Relaxed structures from a DFT study of the reaction O-H* + WF6 → O-WF5* + HF (first ligand exchange) on hydroxylated β-Ga2O3(010), with 5.8 terminal OH and 5.8 bridging OH per nm²

They can include metastable forms and reference structures, such as a clean host or a free molecule. Learned potentials proposed many of the starting structures, and made any amorphous part.

A slab (F5Ga48H31O88W), relaxed in r2SCAN+rVV10 with the first 64 atoms held:
173
Lattice="11.595 0 0 -2.9132 11.8541 0 0 0 27.5" pbc="T T F"
H 0.086 2.013 6
H 5.876 2.017 6.003
H 3.481 5.823 6.08
H 9.279 5.826 6.08
H 0.776 6.104 6.14
H 6.575 6.106 6.142
H 3.143 9.469 6.338
H 8.938 9.467 6.337
O 2.661 6.245 6.365
O 8.458 6.245 6.366
O -0.102 5.953 6.536
O 5.697 5.956 6.537
O 2.764 10.25 6.752
O 8.56 10.249 6.751
O -0.211 1.915 6.909
O 5.583 1.913 6.912
H -0.789 7.461 7.334
H 5.008 7.463 7.335
H 4.661 0.448 7.402
H 10.461 0.448 7.402
H -1.98 11.414 7.382
H 3.818 11.414 7.382
H 4.384 3.201 7.571
H 10.173 3.206 7.567
Ga 0.117 4.928 8.009
Ga 5.914 4.929 8.009
Ga 2.827 6.977 7.999
Ga 8.624 6.977 8
O 1.466 0.061 8.066
O 7.263 0.061 8.067
O -1.32 7.886 8.054
O 4.477 7.888 8.054
O 1.3 11.826 8.139
O 7.098 11.827 8.137
O 1.547 3.789 8.156
O 7.344 3.789 8.156
O 4.306 3.982 8.152
O 10.102 3.982 8.155
O 1.374 8.075 8.207
O 7.172 8.075 8.207
Ga 1.709 9.922 8.244
Ga 7.506 9.922 8.243
Ga 1.116 1.959 8.26
Ga 6.912 1.959 8.261
Ga 2.921 4.041 9.534
Ga 8.717 4.042 9.535
Ga 4.236 1.048 9.645
Ga 10.034 1.049 9.644
O 2.686 2.036 9.598
O 8.483 2.036 9.598
O 0.06 5.902 9.586
O 5.857 5.903 9.587
O 2.857 5.961 9.554
O 8.654 5.961 9.555
Ga -0.029 7.827 9.558
Ga 5.768 7.827 9.558
O 0.17 9.835 9.603
O 5.967 9.835 9.604
Ga -1.381 10.825 9.586
Ga 4.416 10.825 9.586
O 2.834 9.941 9.747
O 8.632 9.941 9.747
O 0.026 1.931 9.768
O 5.823 1.93 9.769
O -1.293 7.88 11.036
O 4.51 7.876 11.041
O 7.338 3.846 11.134
O 1.543 3.851 11.132
O 4.147 3.985 11.059
O 9.947 3.975 11.054
Ga -0.035 4.837 11.07
Ga 5.762 4.84 11.075
Ga 2.899 7.006 11.065
Ga 8.699 6.999 11.076
O 1.333 8.015 11.13
O 7.129 8.008 11.144
O -1.406 11.819 11.149
O 10.07 0.046 11.186
O 4.276 0.053 11.189
Ga 1.33 1.875 11.213
Ga 7.121 1.872 11.224
Ga 1.551 9.996 11.213
Ga 7.344 9.989 11.212
O 4.399 11.819 11.159
O 2.774 2.068 12.649
Ga 8.781 4.036 12.568
Ga 2.982 4.056 12.581
O 0.035 5.898 12.571
O 5.843 5.889 12.588
O 8.606 5.945 12.589
O 2.803 5.972 12.585
Ga -0.116 7.817 12.556
Ga 5.677 7.81 12.567
O 0.092 9.802 12.63
Ga 4.353 1.071 12.731
Ga 10.148 1.056 12.73
O 0.16 1.934 12.735
O 8.574 2.064 12.672
O 5.888 9.797 12.652
O 8.497 9.937 12.745
O 2.716 9.95 12.741
Ga -1.48 10.797 12.69
Ga 4.326 10.822 12.719
O 5.967 1.937 12.751
O 10.092 4.009 14.036
O -1.431 7.83 13.985
O 4.391 7.839 14.016
O 4.236 4.046 14.059
Ga 0.071 4.905 14.107
Ga 5.849 4.877 14.113
Ga 8.586 6.927 14.14
Ga 2.792 6.992 14.109
O 1.247 7.99 14.128
O 4.282 0.037 14.248
Ga 1.418 1.885 14.215
O 1.621 3.922 14.17
O 7.424 3.907 14.187
O 7.047 7.934 14.175
Ga 1.444 9.971 14.226
Ga 7.238 9.953 14.236
O -1.42 11.816 14.223
O 10.055 0.033 14.253
Ga 7.214 1.905 14.273
O 4.367 11.84 14.273
Ga 9.003 4.006 15.536
Ga 5.491 7.84 15.537
Ga -0.368 7.894 15.513
O 2.777 2.133 15.589
Ga 3.106 3.991 15.582
O 5.895 5.944 15.635
O 0.139 6.026 15.605
O 0.019 9.715 15.58
O 5.827 9.683 15.578
O 0.073 1.942 15.659
O 5.826 1.985 15.658
O 8.624 2.186 15.659
O 8.69 5.862 15.684
O 2.761 5.953 15.69
O 2.73 9.9 15.741
Ga 4.217 1.033 15.814
Ga 10.038 1.024 15.828
O 8.529 9.909 15.763
Ga -1.421 10.835 15.793
Ga 4.387 10.797 15.813
H 1.053 5.948 15.959
H 5.756 2.762 16.242
H 5.409 5.466 16.353
H 9.225 6.435 16.354
H 3.327 6.465 16.362
H 0.614 1.789 16.454
H 2.196 10.323 16.459
H 7.977 10.379 16.451
O 4.452 4.069 16.887
O -1.562 7.608 16.907
O 4.384 7.508 16.993
H 9.44 8.359 17.027
O 10.187 4.072 17.114
F 1.3 4.029 17.151
O 7.309 11.758 17.235
O -1.31 11.784 17.32
O 1.515 11.834 17.264
H 4.017 8.278 17.437
O 4.574 11.539 17.436
H 6.673 0.098 17.75
H 6.438 11.642 17.659
H 0.654 11.717 17.7
H 4.142 4.08 17.798
H -2.148 11.814 17.801
W -0.181 4.095 18.402
F 0.088 5.92 18.432
F -0.08 2.232 18.453
F 1.185 4.006 19.702
F 10.193 4.165 19.769

A slab (F5Ga48H31O88W), relaxed in r2SCAN+rVV10 with the first 64 atoms held:
173
Lattice="11.595 0 0 -2.9132 11.8541 0 0 0 27.5" pbc="T T F"
H 0.086 2.013 6
H 5.876 2.017 6.003
H 3.481 5.823 6.08
H 9.279 5.826 6.08
H 0.776 6.104 6.14
H 6.575 6.106 6.142
H 3.143 9.469 6.338
H 8.938 9.467 6.337
O 2.661 6.245 6.365
O 8.458 6.245 6.366
O -0.102 5.953 6.536
O 5.697 5.956 6.537
O 2.764 10.25 6.752
O 8.56 10.249 6.751
O -0.211 1.915 6.909
O 5.583 1.913 6.912
H -0.789 7.461 7.334
H 5.008 7.463 7.335
H 4.661 0.448 7.402
H 10.461 0.448 7.402
H -1.98 11.414 7.382
H 3.818 11.414 7.382
H 4.384 3.201 7.571
H 10.173 3.206 7.567
Ga 0.117 4.928 8.009
Ga 5.914 4.929 8.009
Ga 2.827 6.977 7.999
Ga 8.624 6.977 8
O 1.466 0.061 8.066
O 7.263 0.061 8.067
O -1.32 7.886 8.054
O 4.477 7.888 8.054
O 1.3 11.826 8.139
O 7.098 11.827 8.137
O 1.547 3.789 8.156
O 7.344 3.789 8.156
O 4.306 3.982 8.152
O 10.102 3.982 8.155
O 1.374 8.075 8.207
O 7.172 8.075 8.207
Ga 1.709 9.922 8.244
Ga 7.506 9.922 8.243
Ga 1.116 1.959 8.26
Ga 6.912 1.959 8.261
Ga 2.921 4.041 9.534
Ga 8.717 4.042 9.535
Ga 4.236 1.048 9.645
Ga 10.034 1.049 9.644
O 2.686 2.036 9.598
O 8.483 2.036 9.598
O 0.06 5.902 9.586
O 5.857 5.903 9.587
O 2.857 5.961 9.554
O 8.654 5.961 9.555
Ga -0.029 7.827 9.558
Ga 5.768 7.827 9.558
O 0.17 9.835 9.603
O 5.967 9.835 9.604
Ga -1.381 10.825 9.586
Ga 4.416 10.825 9.586
O 2.834 9.941 9.747
O 8.632 9.941 9.747
O 0.026 1.931 9.768
O 5.823 1.93 9.769
O -1.291 7.885 11.035
O 4.512 7.872 11.045
O 7.339 3.847 11.132
O 1.543 3.853 11.134
O 4.147 3.99 11.063
O 9.947 3.976 11.054
Ga -0.034 4.839 11.073
Ga 5.763 4.847 11.084
Ga 2.899 7.006 11.064
Ga 8.703 7.002 11.072
O 1.332 8.016 11.129
O 7.13 8.005 11.145
O -1.408 11.821 11.149
O 10.071 0.044 11.185
O 4.275 0.053 11.188
Ga 1.33 1.878 11.214
Ga 7.121 1.874 11.217
Ga 1.548 9.996 11.21
Ga 7.344 9.985 11.214
O 4.399 11.82 11.154
O 2.775 2.07 12.649
Ga 8.78 4.043 12.566
Ga 2.985 4.06 12.589
O 0.032 5.901 12.574
O 5.844 5.879 12.609
O 2.803 5.976 12.587
O 8.611 5.952 12.585
Ga -0.116 7.821 12.557
Ga 5.679 7.799 12.574
O 0.089 9.812 12.629
O 5.893 9.788 12.649
Ga 4.35 1.07 12.729
Ga 10.156 1.052 12.728
O 0.164 1.935 12.738
O 5.965 1.94 12.748
O 8.58 2.059 12.664
O 8.495 9.94 12.75
O 2.71 9.952 12.738
Ga -1.485 10.803 12.692
Ga 4.328 10.806 12.702
O 10.093 4.006 14.037
O -1.438 7.845 13.981
O 4.391 7.849 14.019
O 4.232 4.037 14.073
Ga 0.069 4.907 14.111
Ga 5.85 4.857 14.142
Ga 8.585 6.933 14.134
Ga 2.786 7.012 14.1
O 1.236 8.003 14.118
Ga 1.428 1.892 14.219
Ga 7.238 1.891 14.23
O 1.619 3.925 14.177
O 7.44 3.908 14.165
O 7.042 7.933 14.187
Ga 1.434 9.984 14.22
Ga 7.234 9.954 14.242
O -1.414 11.822 14.224
O 4.393 11.824 14.246
O 10.063 0.036 14.256
O 4.292 0.055 14.26
Ga 8.989 4.01 15.527
Ga 5.487 7.828 15.546
Ga -0.377 7.903 15.511
O 5.884 2.01 15.649
O 2.794 2.141 15.587
Ga 3.104 4.007 15.601
O 0.126 6.036 15.604
O 0.022 9.725 15.585
O 5.826 9.681 15.59
O 0.08 1.94 15.665
O 8.616 2.183 15.658
O 5.869 5.925 15.66
O 8.679 5.867 15.675
O 2.728 5.984 15.676
O 2.73 9.895 15.732
Ga 10.042 1.032 15.827
Ga 4.254 1.079 15.817
O 8.531 9.925 15.77
Ga -1.416 10.85 15.798
Ga 4.385 10.798 15.793
H 1.049 5.969 15.944
H 9.21 6.437 16.348
H 5.356 5.447 16.37
H 3.297 6.48 16.351
H 2.193 10.315 16.445
H 0.618 1.792 16.463
H 6.356 2.039 16.493
H 7.974 10.385 16.458
O -1.579 7.623 16.9
O 4.327 4.175 16.978
O 4.374 7.523 17.002
H 9.419 8.373 17.005
O 10.151 4.074 17.115
F 1.253 4.036 17.153
O 7.278 11.763 17.236
O 4.467 0.027 17.273
O -1.293 11.804 17.322
H 4.006 8.3 17.43
O 4.483 11.672 17.366
H 6.416 11.665 17.674
H 0.694 11.779 17.714
H 3.927 4.328 17.839
H -2.118 11.823 17.824
H 3.605 11.785 17.757
W -0.218 4.1 18.405
F 0.043 5.926 18.443
F -0.119 2.235 18.457
F 1.15 4.01 19.702
F 10.155 4.163 19.772

A slab (F5Ga48H31O88W), relaxed in r2SCAN+rVV10 with the first 64 atoms held:
173
Lattice="11.595 0 0 -2.9132 11.8541 0 0 0 27.5" pbc="T T F"
H 0.086 2.013 6
H 5.876 2.017 6.003
H 3.481 5.823 6.08
H 9.279 5.826 6.08
H 0.776 6.104 6.14
H 6.575 6.106 6.142
H 3.143 9.469 6.338
H 8.938 9.467 6.337
O 2.661 6.245 6.366
O 8.458 6.245 6.366
O -0.102 5.953 6.536
O 5.697 5.956 6.538
O 2.764 10.25 6.752
O 8.56 10.249 6.75
O -0.211 1.915 6.909
O 5.583 1.913 6.912
H -0.789 7.461 7.334
H 5.008 7.463 7.335
H 4.661 0.448 7.402
H 10.461 0.448 7.402
H -1.98 11.414 7.382
H 3.818 11.414 7.382
H 4.384 3.201 7.571
H 10.173 3.206 7.567
Ga 0.117 4.928 8.009
Ga 5.914 4.929 8.009
Ga 2.827 6.977 7.999
Ga 8.624 6.977 8
O 1.466 0.061 8.066
O 7.262 0.062 8.067
O -1.32 7.886 8.054
O 4.476 7.888 8.054
O 1.3 11.826 8.138
O 7.098 11.827 8.137
O 1.547 3.789 8.156
O 7.344 3.789 8.156
O 4.306 3.982 8.152
O 10.102 3.982 8.155
O 1.374 8.075 8.206
O 7.172 8.075 8.206
Ga 1.709 9.922 8.244
Ga 7.506 9.922 8.244
Ga 1.116 1.959 8.26
Ga 6.912 1.959 8.261
Ga 2.921 4.041 9.534
Ga 8.717 4.042 9.535
Ga 4.236 1.048 9.644
Ga 10.034 1.049 9.644
O 2.686 2.036 9.598
O 8.483 2.036 9.598
O 0.06 5.902 9.586
O 5.857 5.903 9.587
O 2.857 5.961 9.554
O 8.654 5.961 9.554
Ga -0.03 7.827 9.558
Ga 5.768 7.827 9.558
O 0.17 9.834 9.603
O 5.967 9.835 9.604
Ga -1.381 10.825 9.586
Ga 4.416 10.825 9.586
O 2.834 9.941 9.747
O 8.632 9.941 9.747
O 0.026 1.931 9.768
O 5.823 1.93 9.769
O 4.15 3.98 11.05
O -1.291 7.873 11.043
O 4.507 7.879 11.042
O 1.542 3.849 11.13
O 7.34 3.849 11.133
O 9.948 3.979 11.05
Ga -0.034 4.841 11.069
Ga 5.762 4.838 11.068
Ga 2.9 7.002 11.074
Ga 8.696 6.997 11.08
O 1.331 8.01 11.138
O 7.129 8.01 11.14
O 4.276 0.049 11.187
O 10.073 0.046 11.186
Ga 1.329 1.871 11.215
Ga 7.128 1.869 11.219
Ga 1.549 9.992 11.214
Ga 7.347 9.988 11.212
O -1.405 11.816 11.154
O 4.399 11.815 11.157
Ga 2.983 4.047 12.564
Ga 8.782 4.041 12.561
O 0.038 5.889 12.58
O 5.847 5.898 12.569
O 2.809 5.963 12.595
O 8.615 5.956 12.604
Ga -0.119 7.813 12.566
Ga 5.673 7.815 12.569
O 0.094 9.799 12.639
O 5.89 9.797 12.65
Ga 4.357 1.066 12.73
Ga 10.148 1.064 12.726
O 0.165 1.937 12.739
O 5.971 1.928 12.742
O 2.777 2.058 12.651
O 8.572 2.063 12.656
O 2.71 9.95 12.744
O 8.503 9.938 12.744
Ga -1.476 10.803 12.702
Ga 4.324 10.815 12.714
O 4.284 4.01 14.01
O 10.077 3.989 14.027
O -1.409 7.845 14.017
O 4.383 7.829 14.022
Ga 0.081 4.848 14.085
Ga 5.868 4.898 14.093
Ga 2.789 6.957 14.143
Ga 1.424 1.887 14.229
O 1.65 3.903 14.156
O 7.425 3.912 14.178
Ga 8.603 6.958 14.151
O 7.045 7.939 14.165
O 1.254 7.974 14.155
Ga 1.451 9.975 14.233
Ga 7.239 9.96 14.232
O -1.427 11.823 14.243
O 4.27 0.045 14.255
O 10.069 0.042 14.25
Ga 7.206 1.888 14.259
O 4.368 11.828 14.264
Ga 3.204 3.991 15.529
Ga 8.954 4.004 15.507
O 0.076 5.967 15.544
Ga 5.495 7.849 15.536
Ga -0.293 7.879 15.52
O 0.044 2.028 15.639
O 5.819 1.969 15.645
O 2.769 2.16 15.637
O 8.598 2.167 15.618
O 5.913 5.95 15.617
O 0.039 9.72 15.579
O 5.836 9.692 15.578
O 2.82 5.887 15.689
O 8.689 5.887 15.693
O 2.74 9.909 15.745
O 8.536 9.886 15.731
Ga 4.206 1.029 15.829
Ga 10.035 1.044 15.814
Ga -1.42 10.808 15.8
Ga 4.397 10.806 15.817
H 5.773 2.738 16.242
H 5.456 5.465 16.345
H 0.385 5.623 16.4
H 3.361 6.392 16.37
H 9.245 6.378 16.372
H 0.515 2.019 16.488
H 2.206 10.325 16.466
H 7.999 10.3 16.451
O 4.523 4.043 16.873
O -1.302 7.503 17.017
O 4.424 7.504 17.008
O 9.919 3.987 17.191
O 1.515 11.84 17.281
O 7.349 11.842 17.257
O 4.596 11.558 17.433
O -1.28 11.658 17.377
H -1.613 8.241 17.547
H 4.07 8.269 17.47
H 6.702 0.128 17.746
H 0.651 11.706 17.707
H 6.482 11.72 17.686
H 0.774 0.006 17.772
H 4.216 4.063 17.784
F 0.655 4.937 17.939
F 0.182 2.441 18.341
W -0.803 3.995 18.744
F 10.013 5.563 19.317
F 9.559 2.955 19.628
F 0.234 4.078 20.306

A slab (F5Ga48H31O88W), relaxed in r2SCAN+rVV10 with the first 64 atoms held:
173
Lattice="11.595 0 0 -2.9132 11.8541 0 0 0 27.5" pbc="T T F"
H 0.086 2.013 6
H 5.876 2.017 6.003
H 3.481 5.823 6.08
H 9.279 5.826 6.08
H 0.776 6.104 6.14
H 6.575 6.106 6.142
H 3.143 9.469 6.338
H 8.938 9.467 6.337
O 2.661 6.245 6.366
O 8.458 6.245 6.366
O -0.102 5.953 6.536
O 5.697 5.956 6.538
O 2.764 10.25 6.752
O 8.56 10.249 6.75
O -0.211 1.915 6.909
O 5.583 1.913 6.912
H -0.789 7.461 7.334
H 5.008 7.463 7.335
H 4.661 0.448 7.402
H 10.461 0.448 7.402
H -1.98 11.414 7.382
H 3.818 11.414 7.382
H 4.384 3.201 7.571
H 10.173 3.206 7.567
Ga 0.117 4.928 8.009
Ga 5.914 4.929 8.009
Ga 2.827 6.977 7.999
Ga 8.624 6.977 8
O 1.466 0.061 8.066
O 7.262 0.062 8.067
O -1.32 7.886 8.054
O 4.476 7.888 8.054
O 1.3 11.826 8.138
O 7.098 11.827 8.137
O 1.547 3.789 8.156
O 7.344 3.789 8.156
O 4.306 3.982 8.152
O 10.102 3.982 8.155
O 1.374 8.075 8.206
O 7.172 8.075 8.206
Ga 1.709 9.922 8.244
Ga 7.506 9.922 8.244
Ga 1.116 1.959 8.26
Ga 6.912 1.959 8.261
Ga 2.921 4.041 9.534
Ga 8.717 4.042 9.535
Ga 4.236 1.048 9.644
Ga 10.034 1.049 9.644
O 2.686 2.036 9.598
O 8.483 2.036 9.598
O 0.06 5.902 9.586
O 5.857 5.903 9.587
O 2.857 5.961 9.554
O 8.654 5.961 9.554
Ga -0.03 7.827 9.558
Ga 5.768 7.827 9.558
O 0.17 9.834 9.603
O 5.967 9.835 9.604
Ga -1.381 10.825 9.586
Ga 4.416 10.825 9.586
O 2.834 9.941 9.747
O 8.632 9.941 9.747
O 0.026 1.931 9.768
O 5.823 1.93 9.769
O 4.151 3.979 11.047
O 9.946 3.984 11.049
O -1.293 7.875 11.041
O 4.505 7.884 11.042
O 1.542 3.847 11.131
O 7.339 3.852 11.135
Ga -0.034 4.839 11.07
Ga 5.761 4.841 11.073
Ga 2.898 7.003 11.072
Ga 8.693 6.999 11.077
O 1.33 8.012 11.139
O 7.127 8.015 11.142
O 4.278 0.044 11.185
O 10.07 0.048 11.19
Ga 1.329 1.868 11.22
Ga 7.13 1.873 11.216
Ga 1.545 9.989 11.214
Ga 7.351 9.992 11.212
O -1.4 11.813 11.156
O 4.398 11.816 11.151
Ga 2.984 4.042 12.562
Ga 8.783 4.047 12.565
O 0.052 5.897 12.574
O 5.845 5.906 12.576
O 2.822 5.961 12.59
O 8.603 5.965 12.602
Ga -0.128 7.814 12.567
Ga 5.67 7.82 12.569
O 0.091 9.793 12.646
Ga 4.355 1.063 12.727
Ga 10.149 1.063 12.736
O 0.171 1.919 12.74
O 5.969 1.925 12.732
O 2.778 2.057 12.655
O 8.573 2.061 12.656
O 5.89 9.801 12.658
O 2.709 9.934 12.749
O 8.508 9.94 12.742
Ga -1.473 10.813 12.713
Ga 4.318 10.806 12.692
O 4.294 4.009 13.996
O 10.08 4.007 14.005
O -1.409 7.832 14.023
O 4.38 7.859 14.026
Ga 0.079 4.88 14.091
Ga 5.878 4.897 14.097
Ga 2.805 6.946 14.14
O 4.268 0.023 14.239
Ga 7.2 1.906 14.247
O 1.642 3.908 14.159
O 7.432 3.908 14.181
Ga 8.594 6.96 14.152
O 1.257 7.941 14.169
O 7.035 7.954 14.177
Ga 1.444 9.951 14.239
Ga 7.251 9.956 14.231
O 4.363 11.832 14.238
O 10.063 0.026 14.261
Ga 1.415 1.898 14.255
O -1.438 11.827 14.264
Ga 3.222 3.986 15.52
Ga 9.003 3.983 15.529
Ga -0.292 7.837 15.536
Ga 5.489 7.851 15.542
O 0.019 2.004 15.617
O 5.806 1.959 15.618
O 8.58 2.139 15.619
O 2.784 2.162 15.634
O 0.107 5.936 15.614
O 5.905 5.963 15.616
O 0.044 9.681 15.566
O 5.83 9.71 15.628
O 2.862 5.873 15.674
O 8.655 5.883 15.683
O 8.551 9.85 15.709
Ga 4.376 10.793 15.744
Ga 4.204 1.01 15.812
Ga 10.029 1.033 15.818
O 2.736 9.933 15.798
Ga -1.402 10.78 15.798
H 5.73 2.746 16.196
H -0.059 2.785 16.199
H -0.337 5.47 16.359
H 5.467 5.466 16.351
H 3.39 6.382 16.361
H 9.176 6.381 16.376
H 8.036 10.266 16.442
H 2.182 10.43 16.478
O 4.57 4.047 16.838
O 10.309 4.02 16.881
O -1.334 7.509 17.028
O 4.408 7.52 17.012
O 1.459 11.744 17.212
O 7.504 11.802 17.211
O 4.414 11.813 17.305
H 3.954 8.279 17.386
O -1.236 11.496 17.433
H -1.651 8.28 17.505
H 0.581 11.607 17.616
H 0.847 0.055 17.706
H 4.351 3.847 17.752
H 9.995 3.821 17.769
H 6.914 11.762 17.971
F 5.904 1.931 18.53
F 8.479 2.048 18.521
W 7.231 0.703 18.935
F 5.805 11.554 19.497
F 3.163 11.266 19.565
F 7.21 1.389 20.678
